Computed values

## orthorhombic chromium(III) vanadate
r²SCAN+U results
Cr root mean square displacement (1D RMSD) at 0 K: 0.037 Å
V root mean square displacement (1D RMSD) at 0 K: 0.036 Å
O root mean square displacement (1D RMSD) at 0 K: 0.055 Å

## NiCN2 (P63/mmc)
r2SCAN results
Ni root mean square displacement (1D RMSD) at 0 K: 0.040 Å
C root mean square displacement (1D RMSD) at 0 K: 0.054 Å
N root mean square displacement (1D RMSD) at 0 K: 0.057 Å

## Mg3MnNi3O8 (R-3m)
r²SCAN+U results
Mg root mean square displacement (1D RMSD) at 0 K: 0.048 Å
Ni root mean square displacement (1D RMSD) at 0 K: 0.038 Å
Mn root mean square displacement (1D RMSD) at 0 K: 0.033 Å
O root mean square displacement (1D RMSD) at 0 K: 0.051 Å

## Mg2Sb2Sr (P-3m1)
r²SCAN+rVV10 results
Sr root mean square displacement (1D RMSD) at 0 K: 0.045 Å
Mg root mean square displacement (1D RMSD) at 0 K: 0.061 Å
Sb root mean square displacement (1D RMSD) at 0 K: 0.039 Å

## BaCa2P2 (P-3m1)
r²SCAN+rVV10 results
Ba root mean square displacement (1D RMSD) at 0 K: 0.042 Å
Ca root mean square displacement (1D RMSD) at 0 K: 0.053 Å
P root mean square displacement (1D RMSD) at 0 K: 0.055 Å

## Na2O3Pt (Fddd)
r2SCAN results
Na root mean square displacement (1D RMSD) at 0 K: 0.058 Å
Pt root mean square displacement (1D RMSD) at 0 K: 0.025 Å
O root mean square displacement (1D RMSD) at 0 K: 0.052 Å

## Tutton salt Tl2Ni(SO4)2·6H2O
r²SCAN+U results
Tl root mean square displacement (1D RMSD) at 0 K: 0.048 Å
Ni root mean square displacement (1D RMSD) at 0 K: 0.048 Å
H root mean square displacement (1D RMSD) at 0 K: 0.136 Å
S root mean square displacement (1D RMSD) at 0 K: 0.050 Å
O root mean square displacement (1D RMSD) at 0 K: 0.074 Å

## EuSn (Cmcm)
r2SCAN results
Eu root mean square displacement (1D RMSD) at 0 K: 0.040 Å
Sn root mean square displacement (1D RMSD) at 0 K: 0.041 Å

## Ag2NiO2 (R-3m)
r²SCAN+U results
Ag root mean square displacement (1D RMSD) at 0 K: 0.041 Å
Ni root mean square displacement (1D RMSD) at 0 K: 0.038 Å
O root mean square displacement (1D RMSD) at 0 K: 0.065 Å

## G-phase Mn6Ni16Si7
r2SCAN results
Mn root mean square displacement (1D RMSD) at 0 K: 0.046 Å
Ni root mean square displacement (1D RMSD) at 0 K: 0.039 Å
Si root mean square displacement (1D RMSD) at 0 K: 0.046 Å

## BaNb7O9 (P4/mmm)
r2SCAN results
Ba root mean square displacement (1D RMSD) at 0 K: 0.037 Å
Nb root mean square displacement (1D RMSD) at 0 K: 0.031 Å
O root mean square displacement (1D RMSD) at 0 K: 0.053 Å

## MnPRb (P4/nmm)
r²SCAN+rVV10 results
Rb root mean square displacement (1D RMSD) at 0 K: 0.050 Å
Mn root mean square displacement (1D RMSD) at 0 K: 0.046 Å
P root mean square displacement (1D RMSD) at 0 K: 0.052 Å